Calculated properties

With HSE06 on r²SCAN geometries, we obtain for a Zn atom (bonded to 4 O at 1.91 to 2.13 Å) in InGaZnO4 quenched into the amorphous state at 270 K ps⁻¹ (sample 8, generated by quenching, no defect introduced) (remark: such values missed their lab check; a learned potential made the glass; the sign means little, as η is near 1) a quadrupole coupling C_Q of ⁶⁷Zn of 26.0 MHz.